First-principles data

1. Co2Pt7 in Fmmm: PET-OMat-S (machine-learned potential) polycrystalline shear modulus in the Voigt-Reuss-Hill approximation 79.78 GPa, VRH Young's modulus 213.0 GPa, polycrystalline Poisson's ratio ν (Hill average) 0.335, isotropic aggregate V_P 4.157 km/s, isotropic aggregate V_S 2.072 km/s, Debye characteristic temperature from elastic data 282.4 K
2. FeCoPtNi in Pmmm: EAM (force field) polycrystalline shear modulus in the Voigt-Reuss-Hill approximation 51.75 GPa, VRH Young's modulus 142.0 GPa, polycrystalline Poisson's ratio ν (Hill average) 0.372, isotropic aggregate V_P 4.416 km/s, isotropic aggregate V_S 1.992 km/s, Debye characteristic temperature from elastic data 294.3 K
3. Sr3Ag2Zn2Sb4 in P-3m1: PET-OMAD-S (machine-learned potential) polycrystalline shear modulus in the Voigt-Reuss-Hill approximation 24.52 GPa, VRH Young's modulus 62.50 GPa, single-crystal elastic constant C11 101.8 GPa, single-crystal elastic constant C12 36.26 GPa, single-crystal elastic constant C13 26.98 GPa, single-crystal elastic constant C33 54.72 GPa
4. ZrRuFeSn in F-43m, in the unit cell of ZrRuFeGe: SevenNet-0 (machine-learned potential) polycrystalline shear modulus in the Voigt-Reuss-Hill approximation 27.27 GPa, VRH Young's modulus 79.15 GPa, single-crystal elastic constant C11 274.7 GPa, single-crystal elastic constant C12 267.7 GPa, single-crystal elastic constant C44 75.06 GPa, polycrystalline Poisson's ratio ν (Hill average) 0.451
5. TaSi5Ge6 in C222: PET-OMat-S (machine-learned potential) polycrystalline shear modulus in the Voigt-Reuss-Hill approximation 33.79 GPa, VRH Young's modulus 87.26 GPa, polycrystalline Poisson's ratio ν (Hill average) 0.291, isotropic aggregate V_P 4.996 km/s, isotropic aggregate V_S 2.713 km/s, Debye characteristic temperature from elastic data 317.7 K
6. Pd5AuSb in P4/mmm: PET-MAD-S 1.6 (machine-learned potential) polycrystalline shear modulus in the Voigt-Reuss-Hill approximation 45.89 GPa, VRH Young's modulus 124.5 GPa, single-crystal elastic constant C11 185.2 GPa, single-crystal elastic constant C12 113.1 GPa, single-crystal elastic constant C13 128.6 GPa, single-crystal elastic constant C33 192.4 GPa
7. NbMoCr2C2 in Pm: SevenNet-l3i5 (machine-learned potential) polycrystalline shear modulus in the Voigt-Reuss-Hill approximation 83.04 GPa, VRH Young's modulus 225.1 GPa, polycrystalline Poisson's ratio ν (Hill average) 0.355, isotropic aggregate V_P 7.050 km/s, isotropic aggregate V_S 3.341 km/s, Debye characteristic temperature from elastic data 491.8 K
8. Fe2CoMn3Ni2 in R3m: PET-OMat-S (machine-learned potential) polycrystalline shear modulus in the Voigt-Reuss-Hill approximation 95.55 GPa, VRH Young's modulus 201.1 GPa, single-crystal elastic constant C11 238.7 GPa, single-crystal elastic constant C12 19.40 GPa, single-crystal elastic constant C13 -29.85 GPa, single-crystal elastic constant C33 276.9 GPa
9. Sr2Pd4As3Pb in P-4m2: PET-MAD-S 1.6 (machine-learned potential) polycrystalline shear modulus in the Voigt-Reuss-Hill approximation 27.22 GPa, VRH Young's modulus 73.78 GPa, single-crystal elastic constant C11 120.1 GPa, single-crystal elastic constant C12 53.53 GPa, single-crystal elastic constant C13 75.31 GPa, single-crystal elastic constant C33 119.7 GPa
10. ordered Sr0.5Ca0.5O2 in C2/m: DFT (r2SCAN) polycrystalline shear modulus in the Voigt-Reuss-Hill approximation 35.73 GPa, VRH Young's modulus 93.26 GPa, polycrystalline Poisson's ratio ν (Hill average) 0.305, isotropic aggregate V_P 5.761 km/s, isotropic aggregate V_S 3.052 km/s
11. double perovskite Ba2MgWO6: SevenNet-l3i5 (machine-learned potential) polycrystalline shear modulus in the Voigt-Reuss-Hill approximation 66.34 GPa, VRH Young's modulus 167.8 GPa, single-crystal elastic constant C11 181.4 GPa, single-crystal elastic constant C12 87.56 GPa, single-crystal elastic constant C44 83.67 GPa, polycrystalline Poisson's ratio ν (Hill average) 0.265
12. Mo4CrSi3 in I4/mcm: MACE-MPA-0 (machine-learned potential) polycrystalline shear modulus in the Voigt-Reuss-Hill approximation 106.6 GPa, VRH Young's modulus 281.9 GPa, single-crystal elastic constant C11 420.8 GPa, single-crystal elastic constant C12 198.4 GPa, single-crystal elastic constant C13 178.0 GPa, single-crystal elastic constant C33 422.6 GPa
13. Cs2TiClBr5 in I4mm: PET-MAD-S 1.6 (machine-learned potential) polycrystalline shear modulus in the Voigt-Reuss-Hill approximation 6.57 GPa, VRH Young's modulus 16.74 GPa, single-crystal elastic constant C11 22.83 GPa, single-crystal elastic constant C12 6.64 GPa, single-crystal elastic constant C13 9.36 GPa, single-crystal elastic constant C33 15.65 GPa
14. Fe4Co3Pt2 in Imm2: EAM (force field) polycrystalline shear modulus in the Voigt-Reuss-Hill approximation 43.28 GPa, VRH Young's modulus 119.9 GPa, polycrystalline Poisson's ratio ν (Hill average) 0.385, isotropic aggregate V_P 4.316 km/s, isotropic aggregate V_S 1.867 km/s, Debye characteristic temperature from elastic data 276.3 K
15. ScSb in P213: PET-OMat-S (machine-learned potential) polycrystalline shear modulus in the Voigt-Reuss-Hill approximation 41.39 GPa, VRH Young's modulus 103.0 GPa, single-crystal elastic constant C11 133.5 GPa, single-crystal elastic constant C12 33.92 GPa, single-crystal elastic constant C44 36.58 GPa, polycrystalline Poisson's ratio ν (Hill average) 0.244
16. LiScHf2O6 in R3, in the unit cell of LiScPb2O6: DFT (PBEsol) polycrystalline shear modulus in the Voigt-Reuss-Hill approximation 75.64 GPa, VRH Young's modulus 182.5 GPa, single-crystal elastic constant C11 220.6 GPa, single-crystal elastic constant C12 67.80 GPa, single-crystal elastic constant C13 48.63 GPa
17. Mn5Co in Amm2: PET-OMat-S (machine-learned potential) polycrystalline shear modulus in the Voigt-Reuss-Hill approximation 108.7 GPa, VRH Young's modulus 278.1 GPa, polycrystalline Poisson's ratio ν (Hill average) 0.280, isotropic aggregate V_P 6.376 km/s, isotropic aggregate V_S 3.525 km/s, Debye characteristic temperature from elastic data 533.0 K
18. SiSb4Te7 in P-3m1: rev-vdW-DF2 polycrystalline shear modulus in the Voigt-Reuss-Hill approximation 24.04 GPa, VRH Young's modulus 58.99 GPa, single-crystal elastic constant C11 78.02 GPa, single-crystal elastic constant C12 18.30 GPa, single-crystal elastic constant C13 23.74 GPa, single-crystal elastic constant C33 45.07 GPa
19. CoNi4Pd3 in Cmmm: EAM (force field) polycrystalline shear modulus in the Voigt-Reuss-Hill approximation 52.11 GPa, VRH Young's modulus 140.5 GPa, polycrystalline Poisson's ratio ν (Hill average) 0.348, isotropic aggregate V_P 4.716 km/s, isotropic aggregate V_S 2.274 km/s, Debye characteristic temperature from elastic data 326.8 K
20. PtPd3P in C2/m: PET-MAD-S 1.6 (machine-learned potential) polycrystalline shear modulus in the Voigt-Reuss-Hill approximation 41.11 GPa, VRH Young's modulus 113.7 GPa, polycrystalline Poisson's ratio ν (Hill average) 0.383, isotropic aggregate V_P 4.260 km/s, isotropic aggregate V_S 1.857 km/s, Debye characteristic temperature from elastic data 252.1 K
21. PbS in I4/mmm: rev-vdW-DF2 polycrystalline shear modulus in the Voigt-Reuss-Hill approximation 31.48 GPa, VRH Young's modulus 79.65 GPa, polycrystalline Poisson's ratio ν (Hill average) 0.265 [expt.: PbS (Fm-3m): shear modulus 34.3 GPa (isotropic-solid value), Young's modulus 70.2 GPa (300 K, from measured sound speeds, ultrasonic pulse-echo); PbS (galena, Fm-3m): Poisson's ratio 0.28 (isotropic mean value for mineral)]
22. Mg2SbAs3 in Cmc21: PET-OMat-S+D3(BJ) (machine-learned potential) polycrystalline shear modulus in the Voigt-Reuss-Hill approximation 16.96 GPa, VRH Young's modulus 45.53 GPa, polycrystalline Poisson's ratio ν (Hill average) 0.342, isotropic aggregate V_P 4.194 km/s, isotropic aggregate V_S 2.056 km/s, Debye characteristic temperature from elastic data 228.4 K
23. Zr4InBi in Cmmm: MACE-MPA-0 (machine-learned potential) polycrystalline shear modulus in the Voigt-Reuss-Hill approximation 29.18 GPa, VRH Young's modulus 79.54 GPa, polycrystalline Poisson's ratio ν (Hill average) 0.363, isotropic aggregate V_P 4.026 km/s, isotropic aggregate V_S 1.868 km/s, Debye characteristic temperature from elastic data 220.9 K
24. Ta5Mo3 in P4/mmm: EAM (force field) polycrystalline shear modulus in the Voigt-Reuss-Hill approximation 81.00 GPa, VRH Young's modulus 215.3 GPa, single-crystal elastic constant C11 289.5 GPa, single-crystal elastic constant C12 168.8 GPa, single-crystal elastic constant C13 166.3 GPa, single-crystal elastic constant C33 304.8 GPa
25. CdInAsTe in R3m: DFT (PBEsol) polycrystalline shear modulus in the Voigt-Reuss-Hill approximation 19.12 GPa, VRH Young's modulus 50.55 GPa, single-crystal elastic constant C11 76.25 GPa, single-crystal elastic constant C12 33.28 GPa, single-crystal elastic constant C13 30.29 GPa, single-crystal elastic constant C33 85.97 GPa
26. UAsTe in P4/nmm: PET-OMat-S (machine-learned potential) polycrystalline shear modulus in the Voigt-Reuss-Hill approximation 33.82 GPa, VRH Young's modulus 86.97 GPa, single-crystal elastic constant C11 103.5 GPa, single-crystal elastic constant C12 56.96 GPa, single-crystal elastic constant C13 51.99 GPa, single-crystal elastic constant C33 84.57 GPa
27. Nb3MoRu2 in P4/mmm: BEEF-vdW polycrystalline shear modulus in the Voigt-Reuss-Hill approximation 74.66 GPa, VRH Young's modulus 201.5 GPa, single-crystal elastic constant C11 311.9 GPa, single-crystal elastic constant C12 193.9 GPa, single-crystal elastic constant C13 161.0 GPa, single-crystal elastic constant C33 350.0 GPa
28. CsKGe2Sb2 in P3m1: PET-OMat-S (machine-learned potential) polycrystalline shear modulus in the Voigt-Reuss-Hill approximation 13.95 GPa, VRH Young's modulus 34.82 GPa, single-crystal elastic constant C11 44.24 GPa, single-crystal elastic constant C12 15.62 GPa, single-crystal elastic constant C13 12.20 GPa, single-crystal elastic constant C33 39.54 GPa
29. Sc2GeS4 in C2/m: MACE-MPA-0 (machine-learned potential) polycrystalline shear modulus in the Voigt-Reuss-Hill approximation 30.94 GPa, VRH Young's modulus 78.48 GPa, polycrystalline Poisson's ratio ν (Hill average) 0.269, isotropic aggregate V_P 5.558 km/s, isotropic aggregate V_S 3.127 km/s, Debye characteristic temperature from elastic data 370.8 K
30. VHf2Pt2S10 in P-3m1: MACE-MPA-0+D3(BJ) (machine-learned potential) polycrystalline shear modulus in the Voigt-Reuss-Hill approximation 28.72 GPa, VRH Young's modulus 71.16 GPa, single-crystal elastic constant C11 149.8 GPa, single-crystal elastic constant C12 41.54 GPa, single-crystal elastic constant C13 17.48 GPa, single-crystal elastic constant C33 41.62 GPa
31. TaIr7 in Fm-3m: GFN1-xTB (tight binding) polycrystalline shear modulus in the Voigt-Reuss-Hill approximation 154.5 GPa, VRH Young's modulus 380.6 GPa, single-crystal elastic constant C11 414.0 GPa, single-crystal elastic constant C12 147.3 GPa, single-crystal elastic constant C44 170.5 GPa, polycrystalline Poisson's ratio ν (Hill average) 0.231
32. C4Cl4S3 in P-1: rVV10 polycrystalline shear modulus in the Voigt-Reuss-Hill approximation 5.74 GPa, VRH Young's modulus 15.19 GPa, polycrystalline Poisson's ratio ν (Hill average) 0.324